NbPt5 [Cmmm] / r²SCAN / reflectance (450 nm): 64 % / reflectance (550 nm): 63 % / reflectance (633 nm): 62 % / reflectance (650 nm): 63 %
BCa2Ir [R3m], Ir-193 Mossbauer data / r²SCAN+rVV10 / isomer shift against Ir metal (Ir): 2.19 mm/s
FGeSr [R-3m] / r²SCAN + spin-orbit coupling / r2SCAN gap with the coupling: 0.73 eV
AuCaPdSi2 [I-4m2] / r²SCAN / nearest neighbours (Si–Si): 2.34 Å / nearest neighbours (Au–Si): 2.50 Å / nearest neighbours (Pd–Si): 2.50 Å / nearest neighbours (Ca–Si): 3.24 Å
bismuth cuprate [I4/mmm] / HSE / sizes of the largest moments within atomic spheres (Cu): 0.66 μB [lab value: Bi2CuO4 (P4/ncc): ordered moment 0.63 μB (for Cu, very low temperature)]
CsHgLiSe2 [I-4m2] / r²SCAN+rVV10 / volume: 27.9 Å³ per atom
CeCl6Hg2In3 [C2/m] / r²SCAN+U / electrons per atom (filled shells, Ce 5d): 1.5 / electrons per atom (filled shells, Ce 4f): 1.2 / band centre from the Fermi level (filled shells, Ce 4f): -1.17 eV / electrons per atom (filled shells, Hg 5d): 9.9 / band centre from the Fermi level (filled shells, Hg 5d): -7.30 eV / electrons per atom (filled shells, In 5s): 1.8
HfIr2Ti [P4/mmm] / r²SCAN / formation energy: -0.93 eV per atom
RhSbSe [Pca21], Sb-121 Mossbauer data / r²SCAN / isomer shift against InSb (Sb): -0.22 mm/s / quadrupole coupling (Sb): -15.28 mm/s / field gradient Vzz (Sb): 34.9 ×10²¹ V/m² / field gradient's asymmetry (Sb): 0.04
K2(AsF6)F2 [C2/m] / r²SCAN shifted to the HSE06 gap / refractive index at 589 nm (along b): 1.34 / refractive index at 589 nm (at 22° from a): 1.35 / refractive index at 589 nm (at 46° from c): 1.49
At2Pb3Te2 [C2/m] / r²SCAN+rVV10 / formation energy: -0.50 eV per atom
Au5Ba4Ge3 [Cm] / r²SCAN / mean Bader charge (Ba): 1.32 e / mean Bader charge (Au): -0.82 e / mean Bader charge (Ge): -0.39 e